DFT results

tetragonal (P42/nmc) ZrO2 with La on 6.25% of the cation sites and compensating vacancies on 1.56% of the O sites, clamped to the polar phase's (111) plane at -3% biaxial strain, in its own lowest orientation, one quasi-random Zr30La2O63 cell
functional: LDA
remark: the same calculation in r2SCAN+rVV10 missed its lab check; functionals disagree widely
εr^S (static, mean): 38.3
strain-clamped static relative permittivity normal to the film, c axis at about 55° to the normal: 50.8
lowest eigenvalue of the clamped static dielectric tensor: 22.3
intermediate principal static dielectric constant at constant strain: 33.0
maximum principal value of the clamped static dielectric tensor (constant strain): 59.6

Ba+Ta co-substituted ZrO2 with the tetragonal P42/nmc structure (cation-site fractions: 3.12% Ba, 6.25% Ta), stress-free, Zr29Ta2BaO64 SQS supercell, one configuration
functional: HSE
remark: the same calculation in r2SCAN+rVV10 missed its lab check; the tetragonal cell is distorted, and is tetragonal only on average
εr^S (static, mean): 38.0
lowest eigenvalue of the clamped static dielectric tensor: 18.9
intermediate principal static dielectric constant at constant strain: 31.9
maximum principal value of the clamped static dielectric tensor (constant strain): 63.1